Calculated properties

lanthanum technetium germanide (LaTc4Ge2) in Cmmm, element: Ge; r²SCAN, harmonic; RMS displacement of Ge along one axis at 298 K (r2SCAN): 0.066 Å